Compound & Symmetry & Theory & Shear modulus [GPa] & Young's modulus [GPa] \\
\hline
ScZnAl2 & P4/mmm & r2SCAN meta-GGA & 76 & 178 \\